r2SCAN meta-GGA run on amorphous In-Ga-Zn oxide (In:Ga:Zn = 3:2:1), Ga atom (bonded to 4 O; 3.55 Å from the defect) at interstitial H (charge +1; as a hydroxyl; nearest metals Ga at 2.3 Å, Zn at 2.5 Å, Ga at 2.7 Å, In at 2.7 Å and Ga at 3.0 Å) (remark: such values missed their lab check; a learned potential made the glass) finished: C_Q (e²qQ/h) of ⁷¹Ga = 20.6 MHz, asymmetry η_Q of the quadrupole coupling tensor = 0.59
HSE06 on r2SCAN geometries run on Ga2O3 (amorphous), O atom (bonded to 3 Ga; 2.86 Å from the defect) at an O vacancy (charge +2; the missing O was bonded to 3 Ga; nearest metals Ga at 2.4 Å, Ga at 2.5 Å, Ga at 2.7 Å, Ga at 3.1 Å and Ga at 3.7 Å) (remark: such values missed their lab check; a learned potential made the glass; includes a lasting rearrangement of the glass) finished: nuclear quadrupole coupling constant C_Q of ¹⁷O = 6.26 MHz
RPBE run on VSi2 (space group P6222), C40 structure, in tension along [0001], other stresses relaxed (remark: the same calculation in r2SCAN missed its lab check) finished: ideal strength in tension (first peak of the true stress vs. strain curve) = 33.5 GPa
rev-vdW-DF2//r2SCAN+rVV10 run on six-coordinate site of α-AlF3(01-12), ligand transfer F* + AlCl(CH3)2 → Cl* + AlF(CH3)2, which hands Cl to a top Al atom (originally bonded to 6 F; already with 2 Cl in place of as many F), 1.92 nm² surface cell (remark: not checked against measurements; the ligand ends on another atom) finished: overall reaction energy, separated reactants to separated products = 0.12 eV
LAK on r2SCAN geometries run on amorphous Ga-Zn oxide (Ga:Zn = 5:1), Ga atom (bonded to 5 O at 1.85 to 1.99 Å) (the higher in coupling of 2 such), defect-free, quenched sample 6 (remark: such values missed their lab check; a learned potential made the glass) finished: C_Q (e²qQ/h) of ⁷¹Ga = 8.8 MHz
r2SCAN meta-GGA run on 4H-SiC, nearest-neighbor B(C)–O(C) pair, 4H polytype, charge 0, Cs symmetry, atom: the defect's O, with 3 Si as neighbours finished: maximum eigenvalue of the atom's 3×3 on-site Hessian block (all other atoms frozen) = 16.3 eV/Å², self-force constant along the middle principal axis with the rest of the lattice frozen = 13.0 eV/Å², lowest eigenvalue of the single-atom Hessian (all other atoms frozen) = 6.63 eV/Å²
B2GP-PLYP-D3(BJ)//ωB97X-D3(BJ) run on gas-phase dissociation Cr(CO)4(PMe3) → Cr(CO)3(PMe3) + CO (remark: not checked against measurements) finished: BDE(0 K) = 1.94 eV
r2SCAN meta-GGA run on ZnO, nearest-neighbor Ag(Zn)–Li(i) pair, charge 0, Cs symmetry, local vibrational mode: the highest of 6 finished: KE(defect Li)/KE(mode) = 0.72, normalized kinetic energy distribution (KED) weight in the mode for a neighboring O atom 1.82 Å away from the defect's Li = 0.14, normalized kinetic energy distribution (KED) weight in the mode for a neighboring O atom 1.83 Å away from the defect's Li = 0.12, inclination to the c axis of the motion of the lithium atom in the defect = 90 degrees
HSE06 hybrid DFT run on GaN, nearest-neighbor Cd(Ga)–Li(i) pair, charge +1, spin 1/2, about Cs symmetry, nucleus: Cd with 4 N at 2.10 to 2.21 Å and 1 Li at 2.40 Å, part of the defect, 2.19 Å from the atom with the most spin finished: net spin within the atom's Voronoi cell = 0.038 electrons, spin-up minus spin-down s occupation in the atom's PAW sphere = -0.015 electrons, p-orbital spin population in the atom's PAW sphere = 0.027 electrons, d-orbital spin population in the atom's PAW sphere = 0.036 electrons, atomic f spin population ρ_f (PAW sphere) = 0.003 electrons
r2SCAN meta-GGA run on antipolar Pbca phase of HfO2 with Gd substituted on 6.25% of the cation sites and 1.56% of the O sites vacant for charge compensation, ε_xx = ε_yy = +2% referred to the polar phase's (001) plane, this phase's own lowest-energy orientation, one SQS realization, Hf30Gd2O63 (remark: not checked against measurements) finished: energy above the polar Pca2_1 film = -18.9 meV per formula unit
r2SCAN meta-GGA run on MgO (space group Fm-3m), Ti on Mg's site next to interstitial H, charge -1, C3v symmetry, local vibrational mode: the highest of 2 finished: harmonic vibrational wavenumber = 1978 cm-1, harmonic frequency with the defect's H replaced by D = 1413 cm-1
BEEF-vdW on rev-vdW-DF2 geometries run on pristine (111) facet of Ir, ordered monolayer of the carboxylic acid C8H8O2 (R-COOH → RCOO* + ½ H2, R = benzyl), areal density 5.24 nm⁻², 2-molecule supercell (remark: not checked against measurements; a thicker slab probably binds a little more strongly) finished: energy change per molecule on reaction of the gas with the uncoated surface (negative if energy is released) = -0.28 eV